Simulation summary

Formula  Space group  Case  Functional  Remark  Result
the gas-phase dissociative ionization e⁻ + GaH2(NH3) → GaH2 + NH3⁺ + 2 e⁻  -  -  PBE0-D3(BJ)//ωB97X-D3(BJ)  not checked against measurements  0 K thermochemical threshold energy 10.73 eV
V2AlC MAX phase  P63/mmc  -  r2SCAN  not checked against measurements  product of bulk resistivity and electron mean free path for current along a, with constant mean free path 8.82 ×10⁻¹⁶ Ω m²; ρ₀λ product along c (constant mean free path approximation) 31.2 ×10⁻¹⁶ Ω m²; direction-averaged ρ₀λ product (constant mean free path approximation) 11.6 ×10⁻¹⁶ Ω m²
Rh in place of one Ni atom 0.3 Å below the Ni/Si-terminated NiSi(111) surface  -  axes b < a < c  rev-vdW-DF2  -  vertical position of Rh above the clean surface's outermost atoms -0.18 Å; off-site relaxation distance of rhodium 0.10 Å; Rh–Si NN distance 2.30 Å; Rh–Ni NN distance 2.69 Å; Bader charge of the rhodium atom -1.02 e; maximum host-atom displacement 0.15 Å
a-SiO2 (4.1 Si-CH3/nm²)  -  etch step (*O)2Si(CH3)2 + HF(g) + NH3(g) → (*O)2SiF(CH3) + CH4(g) + NH3(g) (HF replacing CH3, with NH3 as the proton's relay), at the Si atom initially bonded to two O (1.64, 1.65 Å) and two C (1.84, 1.85 Å), 1.84 Å bond cleaved, 1.45 nm² surface cell  HSE06-D3(BJ)//r2SCAN+rVV10  not checked against measurements; may include the release of crowding strain; one patch of a glass that a learned potential made; one site of one small amorphous model  ΣE(isolated products) − ΣE(isolated reactants) -1.84 eV; ΔE (separated reactants → adsorbed products) -2.26 eV